monoclinic hafnium dioxide (P21/c), point defect Fe_Hf, net magnetization 6 μB (q = +2), 5 μB (q = +1) / DFT-HSE06 (remark: the same atoms are lower as another defect; the spin is unsure) / mass-weighted displacement ΔQ between the charge states (+2/+1) 3.01 amu^½ Å / largest displacement of an atom between the charge states (+2/+1) 0.16 Å
quartz (silicon dioxide) (P3221), point defect Li_i, net magnetization 1 μB (q = 0), 0 μB (q = -1) / HISS (remark: one charge is never the lowest (negative U)) / mass-weighted displacement ΔQ between the charge states (0/-1) 11.66 amu^½ Å / largest displacement of an atom between the charge states (0/-1) 1.47 Å
diamond cubic Si (Fd-3m), Bi on Si's site, net spin 0 μB at charge +1 and 1 μB at charge 0 / HISS (remark: depends on the cell's size) / mass-weighted displacement ΔQ between the charge states (+1/0) 0.24 amu^½ Å / largest displacement of an atom between the charge states (+1/0) 0.02 Å
beta-Si3N4 (P63/m), vacancy of N next to a vacancy of Si, on the N site with 3 Si neighbours at a mean 1.73 Å, net spin 3 μB at charge +2 and 2 μB at charge +1 / DD-r2SCAN (remark: the same atoms are lower as another defect; the spin is unsure) / mass-weighted displacement ΔQ between the charge states (+2/+1) 1.25 amu^½ Å / largest displacement of an atom between the charge states (+2/+1) 0.16 Å
4H-SiC (P63mc), Mn on Si's site, on the quasi-cubic site of Si, net spin 3 μB at charge 0 and 4 μB at charge -1 / DFT-HSE06 / mass-weighted displacement ΔQ between the charge states (0/-1) 0.68 amu^½ Å / largest displacement of an atom between the charge states (0/-1) 0.09 Å
gallium(III) nitride, point defect Mn_Ga, net magnetization 2 μB (q = +2), 3 μB (q = +1) / HISS / mass-weighted displacement ΔQ between the charge states (+2/+1) 1.38 amu^½ Å / largest displacement of an atom between the charge states (+2/+1) 0.16 Å